Calculated properties

r2SCAN gives Ge2LaNi5 (Immm, #71) an electrons per atom (filled shells, Ge 4s) of 1.4, a band centre from the Fermi level (filled shells, Ge 4s) of -9.54 eV, an electrons per atom (filled shells, Ge 4p) of 3.1 and a band centre from the Fermi level (filled shells, Ge 4p) of -3.93 eV.
r2SCAN gives AlCa2Ir2 (C2/c, #15) an electrons per atom (filled shells, Ir 5d) of 8.5, a band centre from the Fermi level (filled shells, Ir 5d) of -2.21 eV, an electrons per atom (filled shells, Al 3p) of 2.3 and a band centre from the Fermi level (filled shells, Al 3p) of -2.93 eV.
r2SCAN+rVV10 predicts that β-Cl6W has an electrons per atom (filled shells, W 5d) of 4.2, an electrons per atom (filled shells, Cl 3p) of 5.2 and a band centre from the valence band top (filled shells, Cl 3p) of -1.84 eV.
r2SCAN predicts that TiZn6Zr (P-6m2, #187) has an electrons per atom (filled shells, Zr 4d) of 4.1, a band centre from the Fermi level (filled shells, Zr 4d) of -2.00 eV, an electrons per atom (filled shells, Ti 3d) of 3.4, a band centre from the Fermi level (filled shells, Ti 3d) of -1.43 eV, an electrons per atom (filled shells, Zn 3d) of 9.9 and a band centre from the Fermi level (filled shells, Zn 3d) of -7.50 eV.
r2SCAN gives F3KTl (P-1, #2) an electrons per atom (filled shells, K 3p) of 6.0, a band centre from the valence band top (filled shells, K 3p) of -11.42 eV, an electrons per atom (filled shells, Tl 6s) of 1.2, a band centre from the valence band top (filled shells, Tl 6s) of -3.08 eV, an electrons per atom (filled shells, Tl 6p) of 0.5 and a band centre from the valence band top (filled shells, Tl 6p) of -3.29 eV.
r2SCAN gives AlNiPd (P4/nmm, #129) an electrons per atom (filled shells, Ni 3d) of 8.9, a band centre from the Fermi level (filled shells, Ni 3d) of -1.61 eV, an electrons per atom (filled shells, Pd 4d) of 9.4, a band centre from the Fermi level (filled shells, Pd 4d) of -3.35 eV, an electrons per atom (filled shells, Al 3p) of 2.2 and a band centre from the Fermi level (filled shells, Al 3p) of -3.64 eV.
r2SCAN predicts that ScRhPtIn (I-4m2) has an electrons per atom (filled shells, In 5s) of 1.2, a band centre from the Fermi level (filled shells, In 5s) of -6.68 eV, an electrons per atom (filled shells, In 5p) of 2.3 and a band centre from the Fermi level (filled shells, In 5p) of -3.65 eV.
r2SCAN gives CuGa2Zn6 (Immm, #71) an electrons per atom (filled shells, Cu 3d) of 9.8, a band centre from the Fermi level (filled shells, Cu 3d) of -3.46 eV, an electrons per atom (filled shells, Zn 3d) of 10, a band centre from the Fermi level (filled shells, Zn 3d) of -7.47 eV, an electrons per atom (filled shells, Ga 4s) of 1.6 and a band centre from the Fermi level (filled shells, Ga 4s) of -6.67 eV.
r2SCAN predicts that Mo2VW (P4/mmm, #123) has an electrons per atom (filled shells, V 3d) of 3.8, a band centre from the Fermi level (filled shells, V 3d) of -1.79 eV, an electrons per atom (filled shells, W 5d) of 4.8, a band centre from the Fermi level (filled shells, W 5d) of -2.85 eV, an electrons per atom (filled shells, Mo 4d) of 5.3 and a band centre from the Fermi level (filled shells, Mo 4d) of -2.54 eV.
r2SCAN gives MoNi6Sb (Pmm2, #25) an electrons per atom (filled shells, Sb 5p) of 3.6 and a band centre from the Fermi level (filled shells, Sb 5p) of -5.51 eV.
r2SCAN+rVV10 gives Cs2BaU2Se7 (I4/mmm) an electrons per atom (filled shells, Cs 5p) of 6.0, a band centre from the valence band top (filled shells, Cs 5p) of -7.85 eV, an electrons per atom (filled shells, Ba 5p) of 6.0, a band centre from the valence band top (filled shells, Ba 5p) of -13.46 eV, an electrons per atom (filled shells, U 6d) of 2.8 and an electrons per atom (filled shells, U 5f) of 2.9.
r2SCAN gives IrNiScSn (F-43m, #216) an electrons per atom (filled shells, Sc 3d) of 2.0, a band centre from the Fermi level (filled shells, Sc 3d) of -2.84 eV, an electrons per atom (filled shells, Ni 3d) of 8.9, a band centre from the Fermi level (filled shells, Ni 3d) of -2.27 eV, an electrons per atom (filled shells, Ir 5d) of 8.2 and a band centre from the Fermi level (filled shells, Ir 5d) of -3.12 eV.
r2SCAN gives TmSnGe (Cmcm) an electrons per atom (filled shells, Tm 5d) of 2.2, a band centre from the Fermi level (filled shells, Tm 5d) of -2.46 eV, an electrons per atom (filled shells, Sn 5s) of 1.4, a band centre from the Fermi level (filled shells, Sn 5s) of -7.31 eV, an electrons per atom (filled shells, Sn 5p) of 2.6 and a band centre from the Fermi level (filled shells, Sn 5p) of -2.94 eV.
r2SCAN gives BaP8 (P-1, #2) an electrons per atom (filled shells, Ba 5p) of 6.0, a band centre from the valence band top (filled shells, Ba 5p) of -13.12 eV, an electrons per atom (filled shells, P 3p) of 3.5 and a band centre from the valence band top (filled shells, P 3p) of -4.10 eV.
r2SCAN gives Hf3Pt4Sb4 (I-42m, #121) an electrons per atom (filled shells, Hf 5d) of 3.0, a band centre from the valence band top (filled shells, Hf 5d) of -2.80 eV, an electrons per atom (filled shells, Pt 5d) of 8.9, a band centre from the valence band top (filled shells, Pt 5d) of -3.97 eV, an electrons per atom (filled shells, Sb 5s) of 1.6 and a band centre from the valence band top (filled shells, Sb 5s) of -9.78 eV.
r2SCAN predicts that Co2CuSc3 (P4/mmm, #123) has an electrons per atom (filled shells, Sc 3d) of 2.0, a band centre from the Fermi level (filled shells, Sc 3d) of -1.86 eV, an electrons per atom (filled shells, Co 3d) of 7.9, a band centre from the Fermi level (filled shells, Co 3d) of -1.92 eV, an electrons per atom (filled shells, Cu 3d) of 9.7 and a band centre from the Fermi level (filled shells, Cu 3d) of -3.42 eV.